Computed values

r2SCAN meta-GGA run on Ra2HgF8 (space group Immm) finished: magnetization M = 0.1 μB/atom
r²SCAN+rVV10 run on Rb3Ce2PaSe6 (space group C2/m) finished: magnetization M = 0.3 μB/atom
r2SCAN meta-GGA run on ordered SrIn0.2Ga0.8 (space group P4/mmm) finished: magnetization M = 0.0 μB/atom
r²SCAN+U run on BaNi2F8 (space group C2) finished: magnetization M = 0.2 μB/atom
r²SCAN+rVV10 run on C9H10EuNO12 (space group P-1) finished: magnetization M = 0.2 μB/atom
r2SCAN meta-GGA run on MgMnSn4 (space group I4/mcm) finished: magnetization M = 0.0 μB/atom
r2SCAN meta-GGA run on Y2Ni16Al (space group R3m) finished: magnetization M = 0.3 μB/atom
r²SCAN+U+rVV10 run on NaMnPuCl6 (space group P-31c) finished: magnetization M = 0.0 μB/atom
r²SCAN+U run on SrAmTiO4 (space group I4mm) finished: magnetization M = 0.0 μB/atom
r²SCAN+rVV10 run on Rb2UNp2Te6 (space group C2/m) finished: magnetization M = 0.9 μB/atom
r2SCAN meta-GGA run on TaNbVRu (space group F-43m) finished: magnetization M = 0.2 μB/atom
r²SCAN+rVV10 run on K3AcPu2Te6 (space group C2/m) finished: magnetization M = 0.0 μB/atom
r2SCAN meta-GGA run on EuPd2In7 (space group I4/mmm) finished: magnetization M = 0.0 μB/atom
r²SCAN+U run on ZnCrVO4 (space group Imma) finished: magnetization M = 0.1 μB/atom
r²SCAN+U run on Li8Mn2Pa2O11 (space group P1) finished: magnetization M = 0.0 μB/atom
r²SCAN+U run on CaLa2Mn3O9 (space group P-3c1) finished: magnetization M = 0.7 μB/atom
r2SCAN meta-GGA run on MoCo4Pt (space group F-43m) finished: magnetization M = 1.1 μB/atom
r2SCAN meta-GGA run on CrFeNi6 (space group P4/mmm) finished: magnetization M = 1.2 μB/atom
r2SCAN meta-GGA run on Hf2Co2Pt (space group P4/mbm) finished: magnetization M = 0.3 μB/atom
r2SCAN meta-GGA run on Ti5Ga2Te2 (space group Cmce) finished: magnetization M = 0.0 μB/atom
r²SCAN+U run on Ni3TeO6 (trinickel tellurate) (space group P21/c) finished: magnetization M = 0.0 μB/atom
r2SCAN meta-GGA run on Zr8Co3Au (space group C222) finished: magnetization M = 0.1 μB/atom
r2SCAN meta-GGA run on TlNpNbO6 (space group P-31c) finished: magnetization M = 0.1 μB/atom
r²SCAN+U run on RbCr2F7 (space group P2/m) finished: magnetization M = 0.0 μB/atom